Computed values

r2SCAN meta-GGA run on Sc6RhAs2 in P-62m, (10-10) surface, 19.0 Å film finished: work function = 2.94 eV
DFT (PBEsol) run on Ga12Mg(001) surface in Im-3, film thickness 3.9 Å finished: work function = 4.25 eV
DFT (PBEsol) run on Co2MoRh(11-20) surface in P3m1, film thickness 6.6 Å finished: work function = 4.32 eV
HSE06 hybrid DFT run on TaNi2Al in Fm-3m, (110) surface, 6.3 Å film finished: work function = 4.41 eV
HSE06 hybrid DFT run on CaScSe2 in R-3m, (10-10) surface, 3.4 Å film finished: work function = 3.91 eV
DFT-LDA run on L12 AgCu3(111) surface, film thickness 6.4 Å finished: work function = 5.12 eV
WC run on BNiTa(001) surface in Cmcm, film thickness 4.6 Å (remark: doubtful) finished: work function = 4.62 eV
r2SCAN meta-GGA run on CaLa2Zn in Immm, (001) surface, 12.3 Å film finished: work function = 2.55 eV
r2SCAN-L run on Mo2S3Se3Ta in Cm, atomically thin sheet, 1L nanosheet (remark: doubtful) finished: work function = 5.54 eV
r2SCAN meta-GGA run on N5Zr4(100) surface in I4/m, film thickness 7.2 Å finished: work function = 2.00 eV
r2SCAN meta-GGA run on AlMoRu2(110) surface in P4/mmm, film thickness 6.3 Å finished: work function = 4.80 eV
HSE06 hybrid DFT run on CHf2N(100) surface in P4/nmm, film thickness 9.7 Å finished: work function = 3.06 eV
HSE06 hybrid DFT run on IrBiP in P21/c, (010) surface, 9.4 Å film (remark: doubtful) finished: work function = 4.64 eV
HSE12s+SOC run on Ag4Au3Mg2(001) surface in C2/m, film thickness 8.1 Å finished: work function = 4.60 eV
BEEF-vdW run on As4Sc5Se(110) surface in I4/m, film thickness 6.0 Å finished: work function = 4.03 eV
rev-vdW-DF2 run on TaRh2 in Cmmm, (010) surface, 6.0 Å film finished: work function = 4.97 eV